{"formula": "AlN(10-10), with one NH2 on each top Al and one H on each top N", "case": "reaction N-AlMe(OiPr)* + NH2 → N-Al(OiPr)(CH2)* + NH3 (hydrogen abstraction by a radical; following N-H* + AlMe2(OiPr) → N-AlMe(OiPr)* + CH4; the grafted Al is bonded to one N and one NH2 of the surface), 0.93 nm² cell", "xc": "RPBE//r2SCAN+rVV10", "remark": "not checked against measurements", "reactant adsorption energy (negative if bound) [eV]": 0.02}
{"formula": "SiC", "sg": "F-43m", "case": "under a constant hydrostatic tension of 2 GPa, in tension along [100], other stresses relaxed, stress and strain counted from the hydrostatic state", "xc": "PBEsol", "true stress at 30% tensile strain [GPa]": 87.7, "true stress at 32.5% tensile strain [GPa]": 89.1, "true stress at 35% tensile strain [GPa]": 88.7, "true stress at 37.5% tensile strain [GPa]": 86.9}
{"formula": "F on O's site in amorphous In-Zn oxide (In:Zn = 2:1)", "case": "at an O site originally bonded to Zn at 1.89 Å, Zn at 1.98 Å, In at 2.15 Å, In at 2.18 Å, Fermi level at the conduction band minimum, against ½F2 and ½O2", "xc": "HISS", "remark": "a learned potential made the glass; not checked against measurements; one site in one model; includes a lasting rearrangement of the glass", "E_form, charge state +1 [eV]": -1.06}
{"formula": "Pca2₁ ZrO2 with 6.25% La on cation sites, compensated by vacancies on 1.56% of O sites", "case": "(001) film at -1% biaxial strain, one quasi-random Zr30La2O63 cell, uniform polarization reversal with the polar and spacer layers swapping roles", "xc": "PBEsol", "remark": "the same calculation in r2SCAN+rVV10 missed its lab check; real films switch at far lower fields", "intrinsic coercive field from the maximum slope of the switching path, forward [MV/cm]": 8.0, "intrinsic coercive field from the maximum slope of the switching path, backward [MV/cm]": 1.9}
{"formula": "MgZnO2", "sg": "Pmc21", "case": "Ag on Zn's site, an ordered alloy", "xc": "r2SCAN", "net atomic charge of Ag from Bader analysis, defect charge state +1 [e]": 0.96, "net atomic charge of Ag from Bader analysis, defect charge state 0 [e]": 0.79, "net atomic charge of Ag from Bader analysis, defect charge state -1 [e]": 0.47}
{"formula": "reaction Ti(CH3)* → Ti* + CH3* on Si/Ti-terminated C54-TiSi2(131) (axes a < b < c)", "xc": "rev-vdW-DF2", "remark": "this method puts whole depositions too far uphill", "ΔE of reaction with adsorbates at infinite separation [eV]": 0.42}
{"formula": "hydroxylated wurtzite ZnO(0001), with 5.6 bridging OH per nm²", "case": "ordered monolayer of the aminosilane C14H16F17NSi (O-H* + R-SiMe2(NMe2) → O-SiMe2R* + HNMe2, R = 1H,1H,2H,2H-perfluorodecyl), 2.77 molecules per nm², 1 per cell", "xc": "rev-vdW-DF2", "remark": "the polar slab has an unscreened field", "number of gauche defects in the tails [per cell]": 0, "mean molecule–substrate bond count [per molecule]": 1, "adsorbate silicon to surface oxygen bond length [Å]": 1.65}
{"formula": "clean Ge(001)-(2×1) surface", "case": "reaction SiH3CH3(g) → SiH3* + CH3* (dissociative adsorption; the two halves go to neighbouring atoms of two dimers in one row) at whichever two nearby dimer atoms give the lowest path (bare Ge and bare Ge), 2.56 nm² cell", "xc": "HSE06-D3(BJ)//r2SCAN+rVV10", "remark": "not checked against measurements", "adsorption energy before reaction (negative if bound) [eV]": -0.63, "reaction energy ΔE, separated reactants → product [eV]": -1.28, "E(product, best site found) − E(separated reactants) [eV]": -1.55}
{"formula": "β-Si3N4(0001) with 6.0 NH2 and 6.0 NH per nm²", "case": "reaction N-H* + Zr(MeCp)2Me(OMe) → N-Zr(MeCp)2(OMe)* + CH4 (first ligand exchange), 1.50 nm² cell", "xc": "RPBE//r2SCAN+rVV10", "remark": "r2SCAN+rVV10 missed its lab check on barriers", "forward barrier from the adsorbed state [eV]": 2.38, "relative energy of the TS (separated reactants = 0) [eV]": 2.80, "Ea,rev (from adsorbed products) [eV]": 2.19, "overall Ea (max. rise from any state to a later state, incl. desorption) [eV]": 2.80}
{"formula": "bilayer MoS2 (0° twist, sliding from AbA BcB to AbA CaC)", "case": "under a vertical pressure of 8 GPa, sites lettered from the bottom, anions in capitals", "xc": "rev-vdW-DF2", "remark": "not checked against measurements; this method probably binds layers somewhat too strongly", "interlayer slip barrier [meV per unit cell]": 60.77, "sliding barrier per area ΔE/A [meV/Å²]": 7.014}
{"formula": "pristine platinum (111) substrate", "case": "O atom (bonded to 3 Pt of the surface) of the adsorbed product of the step OMe* → O* + CH3* (earlier: OMe is adsorbed alone), coverage 0.94 per nm²", "xc": "RPBE ΔSCF on r2SCAN+rVV10 geometries", "remark": "not checked against measurements; the program warned about the relaxation's electronic state; the product may have lower forms", "core-level O 1s binding-energy shift (relative to O bonded to H and C in gaseous MeOH, after adding the adsorbate-free surface's work function) [eV]": -3.55}
{"formula": "a-In–Ga–Zn–O with cation ratio In:Ga:Zn = 2:3:1", "case": "O atom (neighbours Ga at 1.83 Å (which has 4 O), In at 2.07 Å (6 O), In at 2.19 Å (5 O)), defect-free, quenched sample 6, 1 eV broadening, energy scale calibrated to ZnO's measured peak", "xc": "r2SCAN with a full core hole", "remark": "not checked against measurements; a learned potential made the glass", "O K-edge absorption cross section at the 1st of 5 peaks [Mb]": 1.05, "oxygen K-edge photoabsorption cross section at peak 2 of 5 [Mb]": 0.97, "O K-edge NEXAFS cross section at the 3rd of 5 maxima [Mb]": 0.73, "cross section at the 4th of 5 maxima in the O K-edge XANES [Mb]": 0.54, "cross section at the 5th of 5 maxima in the O K-edge XANES [Mb]": 0.50}
{"formula": "ZrSSe (S-Zr-Se from the bottom) on GaSe bilayer in AbbA BaC stacking", "case": "sites lettered from the bottom, anions in capitals, strained to a common lattice", "xc": "LDA", "remark": "not checked against measurements", "calculated band gap Eg [eV]": 0.6}
{"formula": "amorphous SrTiO3", "case": "reaction Ti-O + HF → Ti-F + H-O of one molecule with one Ti-O bond, at one 1.79 Å bond picked for a low transition state, with the attacked Ti bonded to 5 O, and the leaving O to 2 Ti and 1 Sr at angles of 106° and 157° to the bond", "xc": "PBE0-D3(BJ) on r2SCAN+rVV10 geometries", "remark": "the same calculation in r2SCAN+rVV10 missed its lab check on reaction energies; a learned potential made the glass; other bonds change too; the search is unsure in glasses with a metal; the molecule falls apart with no barrier; the attacked bond doesn't fully break", "energy of the product minus that of the free molecule plus the empty glass [eV]": -1.47}
{"formula": "the gas-phase dissociative ionization e⁻ + Cr(CO)5(N2) → Cr(CO)5⁺ + N2 + 2 e⁻", "xc": "r2SCAN-D4//ωB97X-D3(BJ)", "remark": "a ground state's spin is unsure", "reaction threshold energy from thermochemistry at 0 K [eV]": 9.39}
{"formula": "hydroxylated α-Al2O3(0001), with 15.3 bridging OH per nm²", "case": "reaction O-Si(OEt)3* + H2O → O-Si(OH)(OEt)2* + EtOH (co-reactant's ligand exchange; following O-H* + Si(OEt)4 → O-Si(OEt)3* + EtOH; the grafted Si is bonded to one O of the surface), 1.37 nm² cell", "xc": "HSE06-D3(BJ)//r2SCAN+rVV10", "calculated band gap of the thin slab before the reaction step (surface states included) [eV]": 5.47, "E_HOMO (slab, vs. vacuum, before reaction) [eV]": -6.05, "E_LUMO of the slab vs. vacuum (before the step) [eV]": -0.58, "calculated E_LUMO − E_HOMO of the thin slab in the TS configuration (surface states counted) [eV]": 5.77, "calculated gap between the highest occupied and lowest unoccupied levels of the reacted thin slab (surface states included, any gaseous product removed) [eV]": 5.63, "energy of the slab's highest occupied state with respect to vacuum after reaction and desorption of any gaseous byproduct [eV]": -6.33}